DFT results

Q: What does r²SCAN give for cubic RuNiSi (F-43m, no. 216)?
A: The lowest optical-branch frequency at the BZ center (negative for an imaginary mode) is 221.4 cm-1.

Task: estimate the PET-OMAD-S (machine-learned potential) result for triclinic Sn2Ge5Si5 (P1, no. 1).
Answer: lowest optical-branch frequency at the BZ center (negative for an imaginary mode) 40.12 cm-1

Task: estimate the GFN1-xTB (tight binding) result for monoclinic Ga4P2AsSb (Cm, no. 8).
Answer: lowest optical-branch frequency at the BZ center (negative for an imaginary mode) 37.63 cm-1

Q: What does r²SCAN give for monoclinic GeCSi10 (Cm, no. 8) (shear strain of +1.12% between the [010] and [001] directions)?
A: The lowest optical-branch frequency at the BZ center (negative for an imaginary mode) is 111.5 cm-1.

Task: estimate the RPBE+D4 result for trigonal Mg2ZnO3 (P-3m1, no. 164) (-2.4% uniaxial strain parallel to [0001]).
Answer: lowest optical-branch frequency at the BZ center (negative for an imaginary mode) 144.1 cm-1, average ε_∞ 3.727, direction-averaged n(0) 1.931 and optical anisotropy Δn (n_e − n_o) -0.034

In the lab, unstrained SiO2 (α-quartz, P3121) shows an electronic permittivity of 2.4.
Task: estimate the PBEsol result for alpha-quartz SiO2 (P3221) (+2.4% uniaxial strain along [0001]).
Answer: lowest optical-branch frequency at the BZ center (negative for an imaginary mode) 111.8 cm-1 and average ε_∞ 2.452

Q: What does SevenNet-0+D3(BJ) (machine-learned potential) give for RbKSn2O3 (R-3m) (-0.5% biaxial strain in the (0001) plane)?
A: The lowest optical-branch frequency at the BZ center (negative for an imaginary mode) is -28.83 cm-1.

Task: estimate the PET-OMat-S+D3(BJ) (machine-learned potential) result for chalcopyrite lithium aluminum telluride.
Answer: lowest optical-branch frequency at the BZ center (negative for an imaginary mode) 48.23 cm-1